DFT results

When a freestanding (011)-oriented antipolar Pbca HfO2 thin film with a thickness of 8 cation layers (indices based on a 10.0 × 5.2 × 5.0 Å unit cell, bare surfaces) is calculated with r2SCAN+rVV10 (remark: not checked against measurements), the average metal–oxygen bond distance for surface O bonded to 2 cations is 2.00 Å, the average net atomic charge (Bader) of surface oxygen with 2 cation neighbors is -1.26 e, the average metal–oxygen bond distance for surface O bonded to 3 cations is 2.13 Å and the average net atomic charge (Bader) of surface oxygen with 3 cation neighbors is -1.32 e. We ran r2SCAN+rVV10 on a slab model of the orthorhombic Pca21 Hf0.5Zr0.5O2 (111) surface (free-standing, 5 cation layers) (polar direction c, Hf/Zr/Hf/Zr plane sequence, 1×2 slab cell, O²⁻ addition (positive face) and removal (negative face), 1 of each per 91 Å² cell) (remark: not checked against measurements) and found that its mean cation–O bond length for 2-coordinate O on the positively polarized surface is 2.01 Å, its mean QTAIM charge of O with 2 nearest-neighbour cations at the polarisation's positive face is -1.27 e, its mean cation–O bond length for 3-coordinate O on the positively polarized surface is 2.15 Å, its mean QTAIM charge of O with 3 nearest-neighbour cations at the polarisation's positive face is -1.33 e, its mean cation–O bond length for 4-coordinate O on the positively polarized surface is 2.21 Å and its mean QTAIM charge of O with 4 nearest-neighbour cations at the polarisation's positive face is -1.34 e. When a slab model of the orthorhombic Pca21 ZrO2 (011) surface (free-standing, 8 cation layers) (polar axis c, in-plane lattice relaxed, with areas as cut, with 1 × (OH⁻ added on the positive face and H⁺ added on the negative face) per 38 Å² cell) is calculated with r2SCAN+rVV10 (remark: not checked against measurements), the average bond length of 2-fold coordinated O at the negative polar surface is 2.05 Å, the ⟨q_Bader⟩ of O bound to 2 cations at the P− face is -1.30 e, the average bond length of 3-fold coordinated O at the negative polar surface is 2.12 Å, the ⟨q_Bader⟩ of O bound to 3 cations at the P− face is -1.31 e, the mean distance from OH to its 2 neighboring cations at the surface with negative polarization charge is 2.22 Å and the avg. Bader partial charge of OH (bound to 2 cations, negative polar surface) is -0.72 e.